DFT results

Formula, Symmetry, System, Method, Result
WFe2ScN, P4/mmm, -, DFT-r2SCAN, E_f -0.1 eV per atom
intermetallic Pt8NiPd, "P4/m, No. 83", +1.6% biaxial strain in the (001) plane, DFT-HSE06, magnetization M 0.5 μ_B/atom